At the r²SCAN+rVV10 level, NiP2S6 (C2) shows an electron effective mass at 5° from the a axis of 0.74 m0, an electron mass parallel to the b-axis of 1.4 m0 and a me* (5° from c*) of 1.6 m0.